DFT results

Formula; Symmetry; System; Method; Remark; Result
Ba2Bi2O2Te3; No. 12; -; vdW-DF2; -; calculated energy band gap 1.24 eV
Sc2SnN; No. 194; -; LDA; doubtful: it includes the strain energy of another functional's geometry; E_form -1.58 eV per atom
Sr2AgAl; No. 11; (010) surface plane, 7.0 Å slab; r²SCAN; -; vacuum work function 2.83 eV
Sr2AgZn; No. 123; (110) surface plane, 10.9 Å slab; OFR2; -; vacuum work function 2.73 eV
Co5InAl4; P4/mmm; (110) surface, 4.0 Å film; BEEF-vdW; -; "mean density of states in a window of roughly ±0.2 eV centred on EF 1.269 states/eV per atom; electron spin polarization in an energy window around EF -57.82 %; maximum local spin moment 1.347 Bohr magnetons"
CaYAgS3; No. 11; (100) surface plane, 7.3 Å slab; HISS; -; calculated lowest direct band-gap energy E_dir 1.988 eV
LaNiRhSn2; No. 129; (100) surface plane, 4.4 Å slab; GGA-PBEsol; -; vacuum work function 3.75 eV
CuPSe; Pnma; Zn substituting for Cu, 1 in 8; PET-OMat-S (machine-learned potential); -; substitution energy -0.28 eV
CdSnWO6; No. 102; (100) surface plane, 9.7 Å slab; LDA; doubtful: it includes the strain energy of another functional's geometry; γ_surf 1.14 J m-2
Ag2Sn; No. 139; (100) surface plane, 5.5 Å slab; r2SCAN+SOC; doubtful: it includes the strain energy of another functional's geometry; γ_surf 0.67 J m-2
Sr3Fe2CoO9; P-3m1; Ta substituting for Sr (site 1 of 2), 1 in 9; r²SCAN; -; "unit cell dimension a 5.353 angstrom; length of lattice vector c 6.545 angstrom; doped-site bond distance d_avg, averaged over the 12 nearest neighbours 2.429 angstrom; relative variation of the volume per atom -2.090 %"
Rh3Pd; No. 123; (110) surface plane, 3.8 Å slab; GGA-PBEsol; -; γ_surf 2.58 J m-2
NiTa2O6; P42/mnm; Ca substituting for Ta, 1 in 8; r²SCAN; -; "unit cell dimension a 4.712 angstrom; length of lattice vector c 9.120 angstrom; doped-site bond distance d_avg, averaged over the 6 nearest neighbours 2.234 angstrom; relative variation of the volume per atom -0.296 %"
B3Si; Imma; Cl substituting for B (site 2 of 4), 1 in 48; B1WC; -; calculated highest occupied to lowest unoccupied eigenvalue gap 0.951 eV
DyNi2Ge2; No. 139; -; r²SCAN; -; magnetic moment per atom 0.97 Bohr magnetons per atom
CrIr; P4/mmm; (101) surface, 4.3 Å film; HSE; -; mean density of states in a window of roughly ±0.2 eV centred on EF 0.667 states/eV per atom
ordered GaP0.375As0.625; No. 8; -; r²SCAN; -; "unit cell dimension a 25.88 angstrom; cell length b 3.951 angstrom; length of lattice vector c 6.838 angstrom"
Sn2As2Te5; No. 164; substitutional sulfur on the tellurium site (next to 3 As), 1 of 20 replaced; r2SCAN+rVV10; -; substitution energy -0.11 eV
CaRu2CP; No. 63; -; r²SCAN; -; E_form -0.60 eV per atom
Sc3Si5; No. 1; -; r²SCAN; -; mean density of states in a window of roughly ±0.4 eV centred on EF 0.299 states/eV per atom
Hf2TiS4Se2; No. 164; -; LDA; -; E_form -1.47 eV per atom
Cu3AgP4Se4; No. 6; -; PET-OMat-S (machine-learned potential); -; "shear modulus (VRH average) 22.54 GPa; Young's modulus (Voigt–Reuss–Hill average) 60.45 GPa; highest zone-center phonon frequency of the computed cell 397.8 cm-1; formation energy referenced to the Pnma phases of CuPSe and AgPSe 9.112 meV/atom; ν_VRH 0.341; longitudinal sound velocity vl (polycrystalline) 4.347 km s⁻¹"
Ag2TeSe4; No. 55; substitutional vanadium on the tellurium site, 1 of 4 replaced; HISS; -; "M_tot per cell 1.039 Bohr magnetons; maximum local spin moment 1.932 Bohr magnetons"
Ta4Nb5; I4/mmm; (100) surface, 19.7 Å film; r2SCAN+SOC; -; calculated energy band gap 0.00 eV